Simulation summary

## methylated a-SiO2 (SiOCH model) with 2.8 Si-CH3 and 1.4 OH per nm², reaction O-H* + Ru(EtCp)2 → O-Ru(EtCp)* + EtCpH (Ru(EtCp)2 = bis(ethylcyclopentadienyl)ruthenium) at a full inhibitor layer of (dimethylamino)trimethylsilane (bound by SiMe3(NMe2) + H* → SiC3H9* + C2H7N; 0.7 per nm²), A = 1.45 nm² per cell
ωB97M-V//r2SCAN+rVV10 results
remark: not checked against measurements; one patch of a glass that a learned potential made; the slab may have a lower form
apparent barrier (transition state vs. separated reactants): 2.01 eV
reaction barrier from the adsorbed state: 2.84 eV
shift of the transition-state energy by the inhibitor, inhibited less uninhibited surface, each at its best site: 0.57 eV
reaction energy to the adsorbed products, relative to the separated reactants: 1.19 eV
reaction energy including product desorption, relative to the separated reactants: 2.47 eV